DFT results

PrZn2Ga2 (I4/mmm) by r2SCAN (remark: 4f moments left out) -> magnetic moment per atom 0.00 μB per atom
C2NbTa (R-3m, no. 166) by PBEsol -> magnetic moment per atom 0.00 μB per atom
FeCo3 (Fm-3m) by r2SCAN -> magnetic moment per atom 2.14 μB per atom
Mn2FeAl4 (C2/m) by r2SCAN -> magnetic moment per atom 0.00 μB per atom